At the HSE06 level, a neutral Zr-on-Nb antisite defect (Zr_Nb) in ZrTi4NbN6 (P3m1, no. 156) (48-atom cell, from the pure elements) (remark: doubtful: it includes the strain energy of another functional's geometry) shows a defect formation energy of -1.55 eV.

At the r2SCAN level, a Mg-for-Cu substitution (Mg_Cu) (next to 3 Ga and 6 La) in LaCuGa (P31m, no. 157) (1 in 18) shows a unit-cell edge length a of 7.180 Å, a c-axis lattice parameter of 4.231 Å, a mean dopant–neighbour distance over the 9 closest atoms of 3.055 Å and a change in average atomic volume of 1.002 %.

According to HISS, a Li-for-Zr substitution (Li_Zr) in rock-salt ZrN (Fm-3m, no. 225) (12.5% Li) has a near-Fermi-level density of states (DOS, window half-width ≈ 0.4 eV) of 0.201 states/eV per atom.

At the LDA level, As substituting for N (site 1 of 4) in Ga2Al5N7 (Imm2) (14.3% As) shows a computed HOMO-LUMO gap of 0.000 eV.

According to r2SCAN, the (010) surface of Ca2RhGeSn (C2/m) (4.4 Å film) has a specific surface energy of 1.06 J/m2.

At the PBEsol level, Ag2CuTaTe4 (P-42m) shows a V/N of 29.1 Å3/atom.

At the r2SCAN level, a Pd-for-Cu substitution (Pd_Cu) in SrCuBi (P6_3/mmc, no. 194) (1 in 8) shows a unit-cell edge length a of 4.626 Å, a c-axis lattice parameter of 9.009 Å, a mean dopant–neighbour distance over the 3 closest atoms of 2.732 Å and a change in average atomic volume of 0.376 %.

According to HSE06, the (101) facet of Ti4IrRh (P4/mmm, no. 123) (8.7 Å film) has a computed bandgap energy of 0.00 eV.

At the BEEF-vdW level, the (100) facet of HfPt3Pd4 (Immm, no. 71) (9.8 Å film) shows a WF of 5.12 eV.

According to HSE06, La3TiAlS7 (P6_3, no. 173) (remark: doubtful: the cell's symmetry or starting geometry may have kept it from a lower structure) has a near-Fermi-level density of states (DOS, window half-width ≈ 0.4 eV) of 0.043 states/eV per atom and a spin polarization ratio near the Fermi energy of 99.84 %.

At the optB86b-vdW level, a neutral Ni vacancy defect (Vac_Ni) (site 1 of 5) in ordered Ni2Ge0.75Si0.25 (Imm2, no. 44) (36-atom cell) shows a near-Fermi-level density of states (DOS, window half-width ≈ 0.4 eV) of 0.553 states/eV per atom.

According to HSE06, a neutral Al vacancy (next to 6 Al, 3 Nb and 3 Zr) in Zr3NbAl2C2 (P3m1) (32-atom cell) has a near-Fermi-level density of states (DOS, window half-width ≈ 0.4 eV) of 0.355 states/eV per atom.

At the r2SCAN-L level, a sheet of Pt4S3Se5 (Pm) (2 layers) (remark: doubtful) shows an IP of 5.23 eV.

At the r2SCAN level, Cr2Pd4AgAu (I4/mmm, no. 139) shows a V/N of 15.4 Å3/atom.

According to HISS, the (11-20) facet of hexagonal Gd2O3 (P-3m1, no. 164) (5.6 Å film) has a maximum local spin moment of 6.926 μ_B.

According to r2SCAN+rVV10, a Pb-for-Sc substitution (Pb_Sc) (site 3 of 3) in monoclinic Sc2O3 (1 in 12) has a net magnetic moment of the simulation cell (spin only) of 0.917 μ_B and a maximum local spin moment of 0.184 μ_B.